Computed values

## KNa2SbCl6 (space group R3), neutral Cl vacancy (4-fold site), 30-atom cell
HSE results
remark: doubtful
calculated largest Eg near the Fermi energy: 1.859 eV